AgAl₅ [P2/m] / EAM (force field) / B_0: 91 GPa